DFT results

* theta-aluminum oxide, nearest-neighbor Mg_{Al}–Si_{Al} pair, charge -1, spin 1/2, on the Al site with 4 O at a mean 1.77 Å and the Al site with 6 O at a mean 1.93 Å, about C1 symmetry, nucleus: O with 1 Si at 1.71 Å and 2 Al at 1.82 to 1.84 Å, 1.71 Å from the atom with the most spin: PBEsol on HSE06 geometries (remark: this charge is never the stable one) ¹⁷O A_iso -155 MHz, ¹⁷O dipolar hyperfine coupling T (A∥ = a_iso + 2T) -13.3 MHz, oxygen-17 quadrupole coupling constant (QCC) 3.73 MHz, integrated spin magnetization in the atom's Voronoi volume 0.096 electrons
* m-hafnia, nearest-neighbor S_{O}–Sn_{Hf} pair, charge +1, spin 1/2, on the O site with 3 Hf at a mean 2.08 Å, about C1 symmetry, nucleus: O with 2 Hf at 2.08 to 2.09 Å, 1 Sn at 2.22 Å and 1 S at 2.37 Å, 2.37 Å from the atom with the most spin: DD-PBE0 on HSE06 geometries (remark: this charge is never the stable one) ¹⁷O A_iso -55.4 MHz, ¹⁷O dipolar hyperfine coupling T (A∥ = a_iso + 2T) -57.8 MHz, oxygen-17 quadrupole coupling constant (QCC) -4.52 MHz, integrated spin magnetization in the atom's Voronoi volume 0.347 electrons
* ZrSiO4 (space group I41/amd), vacancy of O next to a vacancy of O, charge -1, spin 1/2, about C2 symmetry, nucleus: O with 1 Si at 1.64 Å and 2 Zr at 2.12 to 2.23 Å, 2.23 Å from the atom with the most spin, mean of 2 alike: DD-PBE0 on HSE06 geometries (remark: this charge is never the stable one) ¹⁷O A_iso 0.12 MHz, ¹⁷O dipolar hyperfine coupling T (A∥ = a_iso + 2T) -1.64 MHz, oxygen-17 quadrupole coupling constant (QCC) -3.31 MHz, integrated spin magnetization in the atom's Voronoi volume 0.026 electrons
* HfZrO4 (space group Pc), C on O's site next to La on Zr's site, polar orthorhombic phase, Hf and Zr in alternate (001) planes, charge 0, spin 1/2, on the O site with 1 Hf and 2 Zr at a mean 2.11 Å, about C1 symmetry, nucleus: O with 2 Hf at 2.05 to 2.15 Å and 1 Zr at 2.14 Å, 2.86 Å from the atom with the most spin: DD-PBE0 on HSE06 geometries ¹⁷O A_iso -9.61 MHz, ¹⁷O dipolar hyperfine coupling T (A∥ = a_iso + 2T) -3.11 MHz, oxygen-17 quadrupole coupling constant (QCC) 2.11 MHz, integrated spin magnetization in the atom's Voronoi volume 0.022 electrons
* baddeleyite (zirconium dioxide), nearest-neighbor N_{O}–Nb_{Zr} pair, charge -1, spin 1/2, on the O site with 4 Zr at a mean 2.21 Å, about C1 symmetry, nucleus: O with 2 Zr at 2.03 to 2.07 Å and 1 Nb at 2.12 Å, 2.12 Å from the atom with the most spin: DD-PBE0 on HSE06 geometries ¹⁷O A_iso 2.27 MHz, ¹⁷O dipolar hyperfine coupling T (A∥ = a_iso + 2T) -2.24 MHz, oxygen-17 quadrupole coupling constant (QCC) 1.06 MHz, integrated spin magnetization in the atom's Voronoi volume 0.020 electrons
* B1 magnesia, nearest-neighbor Na_{Mg}–Ti_{Mg} pair, charge 0, spin 1/2, about Cs symmetry, nucleus: O with 5 Mg at 2.11 to 2.13 Å and 1 Ti at 2.12 Å, 2.12 Å from the atom with the most spin: PBEsol on HSE06 geometries ¹⁷O A_iso 1.89 MHz, ¹⁷O dipolar hyperfine coupling T (A∥ = a_iso + 2T) -3.61 MHz, oxygen-17 quadrupole coupling constant (QCC) -0.71 MHz, integrated spin magnetization in the atom's Voronoi volume 0.027 electrons
* β-gallium(III) oxide, nearest-neighbor Fe_{Ga}–Mg_{Ga} pair, charge +1, spin 3/2, on the Ga site with 6 O at a mean 2.00 Å and the Ga site with 6 O at a mean 2.00 Å, about C1 symmetry, nucleus: O with 1 Fe at 1.91 Å and 3 Ga at 1.92 to 2.20 Å, 1.91 Å from the atom with the most spin: r²SCAN on HSE06 geometries (remark: the ground state is unsure; in a test radical the isotropic part was over 25% off the all-electron value) ¹⁷O A_iso -1.65 MHz, ¹⁷O dipolar hyperfine coupling T (A∥ = a_iso + 2T) 3.46 MHz
* monoclinic InGaZnO4 (IGZO) (space group P2/m), Os_{Ga}, Ga and Zn ordered in rows, charge 0, spin 3/2, about Cs symmetry, nucleus: O with 2 Ga at 1.87 to 2.14 Å and 2 Zn at 1.98 Å, 3.63 Å from the atom with the most spin: DFT-HSE06 ¹⁷O A_iso -6.60 MHz, ¹⁷O dipolar hyperfine coupling T (A∥ = a_iso + 2T) -0.82 MHz, oxygen-17 quadrupole coupling constant (QCC) -2.48 MHz, quadrupole asymmetry parameter 0.85, integrated spin magnetization in the atom's Voronoi volume 0.017 electrons, s-projected spin magnetization within the atom's PAW sphere 0.002 electrons
* cubic yttria, nearest-neighbor Ca_{Y}–Zr_{Y} pair, charge +1, spin 1/2, on the Y site with 6 O at a mean 2.28 Å and the Y site with 6 O at a mean 2.28 Å, about C1 symmetry, nucleus: O with 3 Y at 2.30 to 2.54 Å and 1 Ca at 2.50 Å, with the most spin: r²SCAN on HSE06 geometries (remark: in a test radical the isotropic part was over 25% off the all-electron value) ¹⁷O A_iso -69.9 MHz, ¹⁷O dipolar hyperfine coupling T (A∥ = a_iso + 2T) -94.9 MHz
* alpha-quartz SiO2 (space group P3221), S on O's site next to Zr on Si's site, charge +1, spin 1/2, about C1 symmetry, nucleus: O with 1 Si at 1.61 Å and 1 Zr at 1.90 Å, 2.91 Å from the atom with the most spin: r²SCAN on HSE06 geometries (remark: in a test radical the isotropic part was over 25% off the all-electron value) ¹⁷O A_iso -4.53 MHz, ¹⁷O dipolar hyperfine coupling T (A∥ = a_iso + 2T) -3.23 MHz
* rutile germania (space group P42/mnm), nearest-neighbor Ga_{Ge}–Si_{Ge} pair, charge 0, spin 1/2, about Cs symmetry, nucleus: O with 3 Ge at 1.86 to 1.92 Å, 2.6 Å from the atom with the most spin, mean of 2 alike: r²SCAN on HSE06 geometries (remark: in a test radical the isotropic part was over 25% off the all-electron value) ¹⁷O A_iso -3.04 MHz, ¹⁷O dipolar hyperfine coupling T (A∥ = a_iso + 2T) -5.50 MHz